Computed values

Calculations on the amorphous SiO2–HfSn interface with DFT (r2SCAN) (remark: a learned potential made the glass) yield a metal gate effective work function of 4.362 eV, a work function of the metal surface exposed by separating the interface of 4.233 eV and an ideal work of separation with unrelaxed surfaces of 0.627 J/m².
With DFT (r2SCAN), we obtain for the amorphous SiO2–Pt3W interface (remark: a learned potential made the glass) a metal gate effective work function of 4.846 eV, a work function of the metal surface exposed by separating the interface of 5.058 eV and an ideal work of separation with unrelaxed surfaces of 0.515 J/m².
With DFT (r2SCAN), we obtain for the amorphous ZrO2–NbZn interface (remark: a learned potential made the glass; this method failed a lab check: effective work function on HfO₂) a metal gate effective work function of 3.887 eV.
With DFT (r2SCAN), we obtain for the amorphous Al2O3–Ni3Ta interface (remark: a learned potential made the glass; this method failed a lab check: effective work function on HfO₂) a metal gate effective work function of 4.277 eV.
With DFT (r2SCAN), we obtain for the amorphous SiO2–W3Tc interface (remark: a learned potential made the glass) a metal gate effective work function of 4.299 eV and a work function of the metal surface exposed by separating the interface of 4.339 eV.
With DFT (r2SCAN), we obtain for the amorphous ZrO2–crystalline Zr3AlN4 interface (remark: a learned potential made the glass; this method failed its lab check) a metal gate effective work function of 5.078 eV.
With DFT (r2SCAN), we obtain for the amorphous HfO2–crystalline W3HfN4 interface, with 2 interfacial O atoms per nm² (remark: a learned potential made the glass; this method failed its lab check) a metal gate effective work function of 4.027 eV.
Calculations on the amorphous Al2O3–crystalline Ru3Os interface with DFT (r2SCAN) (remark: a learned potential made the glass; this method failed its lab check) yield a metal gate effective work function of 4.820 eV.
Calculations on the amorphous HfO2–RhTc interface with DFT (r2SCAN) (remark: a learned potential made the glass; this method failed a lab check: effective work function on HfO₂) yield a metal gate effective work function of 4.335 eV.
Calculations on Ni3W on amorphous HfO2 with DFT (r2SCAN) (remark: a learned potential made the glass; this method failed a lab check: effective work function on HfO₂) yield a metal gate effective work function of 4.248 eV.
Calculations on the amorphous HfSiO4–crystalline CuIr interface with DFT (r2SCAN) (remark: a learned potential made the glass; this method failed its lab check) yield a metal gate effective work function of 4.923 eV.
Calculations on the amorphous Al2O3–crystalline Hf3TiN4 interface with DFT (r2SCAN) (remark: a learned potential made the glass; this method failed its lab check) yield a metal gate effective work function of 4.984 eV.
Calculations on the amorphous Al2O3–crystalline Mo3AlN4 interface, with 2 interfacial O atoms per nm² with DFT (r2SCAN) (remark: a learned potential made the glass; this method failed its lab check) yield a metal gate effective work function of 4.285 eV.
Calculations on the amorphous HfO2–crystalline MoZr interface with DFT (r2SCAN) (remark: a learned potential made the glass; this method failed its lab check) yield a metal gate effective work function of 3.568 eV.
With DFT (r2SCAN), we obtain for the amorphous HfO2–crystalline Ag3W interface, with 4.5 interfacial O atoms per nm² (remark: a learned potential made the glass; this method failed its lab check) a metal gate effective work function of 5.279 eV.
Calculations on the amorphous Al2O3–Ni3W interface with DFT (r2SCAN) (remark: a learned potential made the glass; this method failed a lab check: effective work function on HfO₂) yield a metal gate effective work function of 4.392 eV.